Formula, Symmetry, Functional, Result
Ca4Ag3Zn, Pmm2, r2SCAN, elastic tensor component C11 43.9 GPa; elastic tensor component C12 32.5 GPa; elastic tensor component C13 26.6 GPa; elastic tensor component C22 61.3 GPa; elastic tensor component C23 30.8 GPa; elastic tensor component C33 55.7 GPa
monoclinic ordered Sn0.5Ge0.5F3, "C2/c, no. 15", r2SCAN, compression modulus 22 GPa